Simulation summary

* TiPdIn, slab model of the (10-10) surface, about 8 Å thick: r2SCAN (remark: doubtful: the average over energy may be far from the value at the Fermi level itself, and can even change the other way) N(E) within ~0.2 eV of E<sub>F</sub> 1.049 states/eV per atom
* HfCu<sub>2</sub>(11-20) slab (P6/mmm, no. 191), 6.3 Å film: HSE06 N(E) within ~0.2 eV of E<sub>F</sub> 0.737 states/eV per atom
* Ru<sub>2</sub>CoNi<sub>2</sub>Al<sub>5</sub>(110) slab (P4mm, no. 99), 6.2 Å film: r2SCAN N(E) within ~0.2 eV of E<sub>F</sub> 0.491 states/eV per atom
* Ni<sub>2</sub>AlP(010) slab (P2<sub>1</sub>/c, no. 14), 8.2 Å film: rev-vdW-DF2 N(E) within ~0.2 eV of E<sub>F</sub> 0.529 states/eV per atom
* SrAg2GaSi (I4mm), (100) surface, 8.9 Å film: HISS N(E) within ~0.2 eV of E<sub>F</sub> 0.240 states/eV per atom
* LaVNiP<sub>2</sub> (I-4m2, no. 119): optPBE-vdW N(E) within ~0.2 eV of E<sub>F</sub> 0.693 states/eV per atom, spin polarization around the Fermi energy 9.74 %, highest spin magnetic moment among all atomic sites 1.176 Bohr magnetons
* Ge<sub>3</sub>Te<sub>4</sub>(010) slab (C2/m, no. 12), 9.9 Å film: PBEsol N(E) within ~0.2 eV of E<sub>F</sub> 0.430 states/eV per atom
* Sr2Ir, (110) film, about 8 Å thick: HISS N(E) within ~0.2 eV of E<sub>F</sub> 0.631 states/eV per atom
* V<sub>9</sub>Cu (Cmmm, no. 65): HSE03 N(E) within ~0.2 eV of E<sub>F</sub> 1.050 states/eV per atom
* Zr<sub>5</sub>Ag (P4/mmm, no. 123): PBEsol N(E) within ~0.2 eV of E<sub>F</sub> 1.024 states/eV per atom, polycrystalline shear modulus in the Voigt-Reuss-Hill approximation 37.00 GPa, Young's modulus (Voigt–Reuss–Hill average) 99.01 GPa, elastic constant C<sub>11</sub> 154.0 GPa, elastic constant C<sub>12</sub> 52.61 GPa, elastic constant C<sub>13</sub> 92.92 GPa
* Pt<sub>3</sub>Cu(110) slab (P4/mmm, no. 123), 3.9 Å film: HSE06 (remark: doubtful) N(E) within ~0.2 eV of E<sub>F</sub> 0.902 states/eV per atom
* Ni<sub>3</sub>CuSn<sub>3</sub>(010) slab (Cm, no. 8), 8.1 Å film: HSE06 N(E) within ~0.2 eV of E<sub>F</sub> 0.390 states/eV per atom